PtSi (Pnma), free-standing 1.12 nm thick (100) film, 16 atomic layers, both faces Si-terminated and cut 0.96 Å above the next Pt layer, 300 K, current along [010] / PBEsol + non-self-consistent spin-orbit coupling on rescaled r²SCAN geometries (remark: not checked against measurements) / G_ball/W: 5.93 G₀/nm / ballistic conductance normalised to cross-sectional area: 0.411 ×10¹⁵ S/m² / specific ballistic conductance (G/A) divided by its bulk value: 1.01 / CRTA conductivity divided by the bulk value at identical τ: 0.971